SevenNet-l3i5 (machine-learned potential) predicts that TaPbSe2 (space group P-6m2) (-2% uniaxial strain along [11-20]) has an E(ε) − E(0) of 1.212 meV atom⁻¹ and a uniaxial stress (tension positive) of -1.790 GPa. DFT-PBEsol gives monoclinic ordered Hf$_{0.5}$Ti$_{0.5}$RuO$_4$ (space group P2/m) a volume per atom of 11 Å³ per atom. MACE-MPA-0 (machine-learned potential) gives CaOsS3 (space group Pm-3m) a ΔE$_f$ of -0.4 eV/atom. DFT-PBE gives hexagonal CHf (space group P6$_3$/mmc) a ρ of 10.64 g/cm^3, a nearest-neighbor distance averaged over all atoms of 2.222 Å, a cell parameter a of 3.849 Å, a length of lattice vector c of 4.635 Å and a shortest distance between hafnium and a neighbouring atom of 2.222 Å. In the lab, CHf (Fm-3m) shows a density of 12.5 g/cm³.